Calculated properties

| Compound | System | Method | Remark | Result |
|---|---|---|---|---|
| amorphous In-Ga-Zn oxide (In:Ga:Zn = 1:2:1) | Ga atom (bonded to 5 O; 2.56 Å from the defect) at an O vacancy (charge 0; the missing O was bonded to 1 In and 3 Ga; nearest metals Ga at 1.4 Å, In at 2.0 Å, Ga at 2.3 Å, Ga at 2.6 Å and Ga at 3.5 Å) | r2SCAN | such values missed their lab check; a learned potential made the glass | ⁷¹Ga QCC (C_Q) 14.4 MHz; electric-field-gradient (EFG) asymmetry η 0.73 |
| In-Ga-O in the amorphous phase (In:Ga at. ratio 3:1) | Ga atom (bonded to 4 O; 3.72 Å from the defect) at an O vacancy (charge 0; the missing O was bonded to 3 In and 1 Ga; nearest metals Ga at 1.6 Å, In at 2.0 Å, In at 2.3 Å, In at 2.7 Å and Ga at 3.4 Å) | r2SCAN | such values missed their lab check; a learned potential made the glass; it may ionize in a larger cell; the sign means little, as η is near 1 | ⁷¹Ga QCC (C_Q) -9.6 MHz; electric-field-gradient (EFG) asymmetry η 0.98 |
| In-Ga-O in the amorphous phase (In:Ga at. ratio 1:5) | Ga atom (bonded to 5 O; 3.74 Å from the defect) at interstitial H (charge -1; as H on metal; nearest metals Ga at 1.7 Å, In at 1.8 Å, Ga at 2.3 Å, In at 2.8 Å and Ga at 3.6 Å) | r2SCAN | such values missed their lab check; a learned potential made the glass; usually not the lowest form at this charge | ⁷¹Ga QCC (C_Q) 19.6 MHz; electric-field-gradient (EFG) asymmetry η 0.82 |
| In-Ga-O in the amorphous phase (In:Ga at. ratio 2:1) | Ga atom (bonded to 6 O; 3.41 Å from the defect) at an O vacancy holding one H (charge -1; as H on metal; the missing O was bonded to 2 In and 1 Ga; nearest metals Ga at 1.5 Å, In at 2.0 Å, In at 2.6 Å, In at 3.2 Å and Ga at 3.2 Å) | r2SCAN | such values missed their lab check; a learned potential made the glass; it may ionize in a larger cell; metals trap two of the electrons, and in HSE06 such forms are almost never as stable as charge +1; the sign means little, as η is near 1 | ⁷¹Ga QCC (C_Q) 12.9 MHz; electric-field-gradient (EFG) asymmetry η 0.92 |
| In-Ga-O in the amorphous phase (In:Ga at. ratio 1:2) | Ga atom (bonded to 4 O; 3.38 Å from the defect) at interstitial H (charge +1; as a hydroxyl; nearest metals Ga at 2.2 Å, Ga at 2.4 Å, Ga at 2.5 Å, In at 2.9 Å and Ga at 3.3 Å) | HSE06 on r²SCAN geometries | such values missed their lab check; a learned potential made the glass | ⁷¹Ga QCC (C_Q) 9.0 MHz |
| non-crystalline In–Ga–Zn oxide with [In]:[Ga]:[Zn] = 2:1:3 | Ga atom (bonded to 4 O; 3.68 Å from the defect) at interstitial H (charge +1; as a hydroxyl; nearest metals In at 2.5 Å, In at 2.7 Å, In at 2.8 Å, Zn at 2.9 Å and Zn at 3.1 Å) | HSE06 on r²SCAN geometries | such values missed their lab check; a learned potential made the glass; the sign means little, as η is near 1 | ⁷¹Ga QCC (C_Q) 12.2 MHz |
| non-crystalline In–Ga–Zn oxide with [In]:[Ga]:[Zn] = 3:2:1 | Ga atom (neighbours O at 1.80, 1.83, 1.84 and 1.99 Å; nearest metal In at 2.89 Å; 2.34 Å from the defect) at an O vacancy (charge +2; the missing O was bonded to 2 In and 1 Ga; nearest metals Ga at 2.3 Å, In at 2.5 Å, In at 2.6 Å, Zn at 2.9 Å and In at 3.1 Å) | r2SCAN | such values missed their lab check; a learned potential made the glass | ⁷¹Ga QCC (C_Q) 29.6 MHz; electric-field-gradient (EFG) asymmetry η 0.36 |
| low-density non-crystalline InGaZnO4 (mass density 4.75 g/cm³) | Ga atom (bonded to 5 O; 3.08 Å from the defect) at an O vacancy with one H 3.0 Å away (charge -1; as H on metal; the missing O was bonded to 2 In and 1 Zn; the metals nearest to the vacant site are In at 1.4 Å, In at 2.4 Å, Zn at 2.6 Å, Ga at 3.1 Å and In at 3.7 Å) | HSE06 on r²SCAN geometries | such values missed their lab check; a learned potential made the glass; metals trap two of the electrons, and in HSE06 such forms are almost never as stable as charge +1 | ⁷¹Ga QCC (C_Q) -17.7 MHz |
| amorphous form of Ga2O3 | Ga atom (bonded to 5 O; to 4 O without the defect; 2.56 Å from the defect) at interstitial H (charge -1; as a hydroxyl; nearest metals Ga at 2.5 Å, Ga at 2.6 Å, Ga at 3.1 Å, Ga at 3.1 Å and Ga at 3.2 Å) | r2SCAN | such values missed their lab check; a learned potential made the glass; metals trap two of the electrons; includes a lasting rearrangement of the glass | ⁷¹Ga QCC (C_Q) -16.5 MHz; electric-field-gradient (EFG) asymmetry η 0.63 |
| amorphous Ga-Zn oxide (Ga:Zn = 1:2) | Ga atom (bonded to 4 O; 3.30 Å from the defect) at interstitial H (charge -1; as H on metal; nearest metals Zn at 1.7 Å, Zn at 1.8 Å, Zn at 1.9 Å, Zn at 2.6 Å and Zn at 3.3 Å) | LAK on r²SCAN geometries | such values missed their lab check; a learned potential made the glass; usually not the lowest form at this charge | ⁷¹Ga QCC (C_Q) -16.9 MHz |
| non-crystalline In–Ga–Zn oxide with [In]:[Ga]:[Zn] = 2:1:1 | Ga atom (bonded to 5 O; 3.44 Å from the defect) at interstitial H (charge -1; as H on metal; nearest metals In at 1.8 Å, In at 2.1 Å, In at 2.8 Å, Ga at 3.1 Å and In at 3.2 Å) | r2SCAN | such values missed their lab check; a learned potential made the glass; usually not the lowest form at this charge | ⁷¹Ga QCC (C_Q) -12.3 MHz; electric-field-gradient (EFG) asymmetry η 0.78 |
| non-crystalline In–Ga–Zn oxide with [In]:[Ga]:[Zn] = 1:3:6 | Ga atom (bonded to 4 O at 1.81 to 1.86 Å), quenched structure 8, no defects | r2SCAN | such values missed their lab check; a learned potential made the glass | ⁷¹Ga QCC (C_Q) 17.6 MHz; electric-field-gradient (EFG) asymmetry η 0.57 |
| Ga-Zn-O in the amorphous phase (Ga:Zn at. ratio 5:1) | Ga atom (bonded to 5 O; 3.96 Å from the defect) at an O vacancy holding two H (charge +2; as one H on metal and a hydroxyl; the missing O was bonded to 2 Ga and 1 Zn; nearest metals Ga at 1.8 Å, Ga at 2.1 Å, Zn at 2.5 Å, Ga at 2.9 Å and Ga at 3.1 Å) | HSE06 on r²SCAN geometries | such values missed their lab check; a learned potential made the glass; the sign means little, as η is near 1 | ⁷¹Ga QCC (C_Q) -19.8 MHz |
| amorphous In-Ga-Zn oxide (In:Ga:Zn = 1:4:1) | Ga atom (bonded to 4 O and 1 H; to 4 O without the defect; 1.71 Å from the defect) at an O vacancy holding one H (charge +1; as H on metal; the missing O was bonded to 3 Ga; nearest metals Ga at 1.7 Å, Ga at 1.9 Å, Ga at 2.4 Å, Ga at 3.6 Å and Ga at 3.8 Å) | LAK on r²SCAN geometries | such values missed their lab check; a learned potential made the glass | ⁷¹Ga QCC (C_Q) -29.8 MHz |
| amorphous Ga-Zn oxide (Ga:Zn = 2:1) | Ga atom (bonded to 4 O at 1.80 to 1.88 Å) (the higher in coupling of 2 such), defect-free, quenched sample 4 | HSE06 on r²SCAN geometries | such values missed their lab check; a learned potential made the glass | ⁷¹Ga QCC (C_Q) 12.3 MHz |
| non-crystalline In–Ga–Zn oxide with [In]:[Ga]:[Zn] = 2:3:1 | Ga atom (neighbours O at 1.88, 1.90 and 1.90 Å; H at 1.53 Å; nearest metal Ga at 3.06 Å; 1.53 Å from the defect) at interstitial H (charge -1; as H on metal; nearest metals Ga at 1.5 Å, Ga at 2.4 Å, Ga at 2.8 Å, Ga at 3.1 Å and Ga at 3.3 Å) | LAK on r²SCAN geometries | such values missed their lab check; a learned potential made the glass; usually not the lowest form at this charge; includes a lasting rearrangement of the glass | ⁷¹Ga QCC (C_Q) -35.5 MHz; electric-field-gradient (EFG) asymmetry η 0.43 |